{"compound": "InGaAl2N4", "space_group": "Pm", "system": "neutral N vacancy (site 3 of 4), 32-atom cell, from the pure elements", "method": "DFT (PBEsol)", "defect formation enthalpy ΔH_f [eV]": 4.01}
{"compound": "Cd3S2Se", "space_group": "#164", "method": "DFT (r2SCAN)", "calculated direct band gap [eV]": 0.954}